With AMSET in r²SCAN, we obtain for tetragonal PbTiO3 [P4mm] (temperature: 300, carriers: holes, doping: 19) a mobility of holes at 300 K by AMSET of 47 cm²/(V s), a Seebeck coefficient with 10¹⁹ holes per cm³ at 300 K by AMSET of 238 μV/K and a peak power factor with holes at 300 K by AMSET of 12.3 μW/(cm K²).
With AMSET without the carriers' screening of phonons (r²SCAN's bands fitted to HSE06's, with spin-orbit coupling), we obtain for LiRhSeS [P3m1, trigonal] (temperature: 300, bands: hse06, carriers: holes, doping: 19) a mobility of holes at 300 K by AMSET of 46 cm²/(V s), a mobility of holes at 300 K by AMSET along the second-best axis of 53 cm²/(V s), a share of polar phonons in the pure crystal's scattering of holes at 300 K of 82 %, a rate at which polar phonons scatter holes in the pure crystal at 300 K of 30.1 per ps, a mobility with 10¹⁹ holes per cm³ at 300 K by AMSET of 28 cm²/(V s) and a conductivity with 10¹⁹ holes per cm³ at 300 K by AMSET of 44 S/cm.